Ag9Cu (P4/m) was studied in GFN1-xTB (tight binding), where its bulk elastic modulus equals 110 GPa.